Computed values

formula; space group; system; functional; theoretical E_gap [eV]
RbCd2BO3Br2; R32, no. 155; in the RbZn2BO3Br2 lattice; PBEsol; 2.49